DFT results

With r²SCAN, we obtain for trigonal RbPd2Se3 (space group No. 164) a calculated Kane energy parameter of the lowest vertical band-to-band transition of 0.35 eV.
Calculations on rhombohedral K4ZnP2 (space group No. 166) with r2SCAN+rVV10 yield a calculated Kane energy parameter of the lowest vertical band-to-band transition of 0.00 eV and a calculated blueshift of the optical absorption onset from the electronic band gap of 0.80 eV.
With r2SCAN+rVV10, we obtain for rhombohedral K3Ag3As2 (space group No. 166) a calculated Kane energy parameter of the lowest vertical band-to-band transition of 3.88 eV and a calculated blueshift of the optical absorption onset from the electronic band gap of 0.02 eV.
With r2SCAN+rVV10, we obtain for rhombohedral Zn3In2Se6 (space group No. 146) a calculated Kane energy parameter of the lowest vertical band-to-band transition of 2.51 eV.
Calculations on monoclinic SnO (space group No. 14) with r²SCAN yield a calculated Kane energy parameter of the lowest vertical band-to-band transition of 0.66 eV and a calculated blueshift of the optical absorption onset from the electronic band gap of 0.16 eV.
With r2SCAN+rVV10, we obtain for hexagonal GaO (space group No. 194) a calculated Kane energy parameter of the lowest vertical band-to-band transition of 2.72 eV.
Calculations on Cs2SrP6 (space group P6/m) with r2SCAN+rVV10 yield a calculated Kane energy parameter of the lowest vertical band-to-band transition of 0.01 eV.
Calculations on trigonal ordered Ga0.5Al0.5Sb (space group No. 156) with r2SCAN+rVV10 yield a calculated Kane energy parameter of the lowest vertical band-to-band transition of 4.16 eV and a calculated blueshift of the optical absorption onset from the electronic band gap of 0.31 eV.
With r²SCAN, we obtain for rhombohedral Rb3BN2 (space group No. 167) (gap: HSE06, wavelength: 589, thickness: 500) a calculated Kane energy parameter of the lowest vertical band-to-band transition of 0.00 eV.
With r2SCAN+rVV10, we obtain for orthorhombic InOF (space group No. 70) a calculated Kane energy parameter of the lowest vertical band-to-band transition of 0.86 eV.
Calculations on orthorhombic SrZnO2 (space group No. 63) with r²SCAN yield a calculated Kane energy parameter of the lowest vertical band-to-band transition of 0.00 eV.
With r²SCAN, we obtain for hexagonal Rb4ZnO3 (space group No. 194) (gap: HSE06, wavelength: 589, thickness: 500) a calculated Kane energy parameter of the lowest vertical band-to-band transition of 0.59 eV.
With r2SCAN+rVV10, we obtain for Ba10Te8I9Cl3 (space group P4) a calculated Kane energy parameter of the lowest vertical band-to-band transition of 2.95 eV.
Calculations on triclinic Zn6Ge3Se5S7 (space group No. 1) with r²SCAN yield a calculated Kane energy parameter of the lowest vertical band-to-band transition of 3.85 eV.
Calculations on orthorhombic CsGeBr2Cl (space group No. 63) (gap: G0W0, wavelength: 589, thickness: 500) with r2SCAN+rVV10 yield a calculated Kane energy parameter of the lowest vertical band-to-band transition of 2.90 eV.
With r2SCAN+rVV10, we obtain for rhombohedral LiICl2 (space group No. 166) a calculated Kane energy parameter of the lowest vertical band-to-band transition of 0.00 eV.
With r²SCAN, we obtain for chalcopyrite-type CuPN2 a calculated Kane energy parameter of the lowest vertical band-to-band transition of 0.00 eV.
With r²SCAN, we obtain for KLiSe (space group P4/nmm) a calculated Kane energy parameter of the lowest vertical band-to-band transition of 4.82 eV.
Calculations on CuMgAsSe4 (space group I-4) with r2SCAN+rVV10 yield a calculated Kane energy parameter of the lowest vertical band-to-band transition of 2.93 eV.
With r2SCAN+rVV10, we obtain for GeTeSe (space group I212121) a calculated Kane energy parameter of the lowest vertical band-to-band transition of 0.02 eV and a calculated blueshift of the optical absorption onset from the electronic band gap of 0.86 eV.
With r2SCAN+D4, we obtain for Li3YBi2Se2S4 (space group P-3m1) a calculated Kane energy parameter of the lowest vertical band-to-band transition of 0.66 eV and a calculated blueshift of the optical absorption onset from the electronic band gap of 0.47 eV.
Calculations on rhombohedral BaTi2SnO6 (space group No. 160) with r²SCAN yield a calculated Kane energy parameter of the lowest vertical band-to-band transition of 0.10 eV.
Calculations on rhombohedral MgAl2Te4 (space group No. 166) with r2SCAN+rVV10 yield a calculated Kane energy parameter of the lowest vertical band-to-band transition of 0.39 eV.
Calculations on trigonal CaZn2P2 (space group No. 164) (gap: HSE06, wavelength: 589, thickness: 500) with r²SCAN yield a calculated Kane energy parameter of the lowest vertical band-to-band transition of 0.00 eV.
Calculations on monoclinic CsSbO2 (space group No. 15) with r²SCAN yield a calculated Kane energy parameter of the lowest vertical band-to-band transition of 0.32 eV.
Calculations on Rb3SeS2 (space group P-62m) with r2SCAN+rVV10 yield a calculated Kane energy parameter of the lowest vertical band-to-band transition of 0.00 eV.
With r2SCAN+rVV10, we obtain for trigonal ordered Sc0.5Al0.5NbN2 (space group No. 164) a calculated Kane energy parameter of the lowest vertical band-to-band transition of 4.53 eV.
With r2SCAN+rVV10, we obtain for rhombohedral InTe (space group No. 160) a calculated Kane energy parameter of the lowest vertical band-to-band transition of 3.06 eV.
Calculations on orthorhombic SbSeI (space group No. 62) with r2SCAN+rVV10 yield a calculated Kane energy parameter of the lowest vertical band-to-band transition of 0.55 eV and a calculated blueshift of the optical absorption onset from the electronic band gap of 0.11 eV.
With r²SCAN, we obtain for tetragonal KAgO (space group No. 139) a calculated Kane energy parameter of the lowest vertical band-to-band transition of 0.00 eV.
Calculations on MgInP3O9 (space group P-6c2) (gap: HSE06, wavelength: 589, thickness: 500) with r²SCAN yield a calculated Kane energy parameter of the lowest vertical band-to-band transition of 1.79 eV.
Calculations on WTe2 (space group P-6m2) with r2SCAN+D4 yield a calculated Kane energy parameter of the lowest vertical band-to-band transition of 2.27 eV.